According to HISS, missing O atom with 2 H atoms added, near the boundary of amorphous Al2O3 on amorphous SiO2 (1.2 angstroms inside the Al2O3 (amorphous) from interface 1) (remark: one site in one model; a metastable level in HSE06; the defect moves or rebonds away from this site; the same calculation in HSE06 missed its lab check) has a transition level above valence band of amorphous Al2O3 (+2/+1) of 5.79 eV.